Calculated properties

Formula; Space group; System; Method; Remark; ΔE_f [eV]
GaAlSb2; C222; neutral Sb_Ga center (site 1 of 2), 24-atom host supercell, chemical potentials taken from the elemental phases; PET-OMat-S (machine-learned potential); -; 1.49
Mo2CrIr5; Amm2; neutral V_Mo center (next to 2 Cr, 8 Ir and 2 Mo), 32-atom host supercell, chemical potentials taken from the elemental phases; PBEsol; -; 3.12
La3Pd4; R-3; neutral Pd vacancy (site 1 of 3), 28-atom cell, Pd-rich; PBEsol; -; 1.34
PtAu2; P-3m1; neutral O_i center, platinum-rich, 27 atoms/cell; rMS-RPBEl; doubtful: it includes the strain energy of another functional's geometry; 2.18
K7TaAs4; Pmn21; neutral As vacancy (8-fold site), 24-atom cell, from the pure elements; PBEsol; -; 3.24
ScTi2Ir9; P4/mmm; neutral V_Ir center (site 1 of 4), 48-atom host supercell, chemical potentials taken from the elemental phases; PBEsol; -; 2.55
BaIr2; P4332; neutral V_Ir center, iridium-rich, 24 atoms/cell; PBEsol; -; 2.40
BaSr3Zr4O12; Pm; neutral V_Sr center (site 1 of 3), 40-atom host supercell, chemical potentials taken from the elemental phases; MACE-MPA-0 (machine-learned potential); -; 7.16